Simulation summary

optB88-vdW//rev-vdW-DF2 gives HCOO(ad) on a Ru(0001) slab preloaded with 1.3 C5H4Et groups per nm² (A = 1.59 nm²) (remark: the same calculation in rev-vdW-DF2 missed its lab check on clean surfaces; the clean surface's cell may differ in width) a coverage-induced change in adsorption energy from the clean surface (positive if weaker) of -0.10 eV.
r2SCAN+rVV10//rev-vdW-DF2 predicts that MoCl4 adsorbed on Mo(110) precovered with 7.1 CH3 per nm² (1.12 nm² cell) (remark: the same calculation in rev-vdW-DF2 missed its lab check on clean surfaces; an adsorbed state may be short-lived; it may split as it lands) has a coverage-induced change in adsorption energy from the clean surface (positive if weaker) of 3.49 eV.
rev-vdW-DF2 predicts that Rh(CH2CHCH2)3 adsorbed on NH-precovered Rh(111) with 3.8 NH per nm² (A = 1.57 nm²) (remark: this method missed its lab check on clean surfaces; it may split as it lands; it binds differently on the clean surface) has a coverage-induced change in adsorption energy from the clean surface (positive if weaker) of 0.29 eV.
rev-vdW-DF2 predicts that NH3 adsorbed on Ir(111) precovered with 1.9 (MeCp) per nm² (1.61 nm² cell) (remark: this method missed its lab check on clean surfaces; the clean surface's cell may differ in width) has a coverage-induced change in adsorption energy from the clean surface (positive if weaker) of 0.49 eV.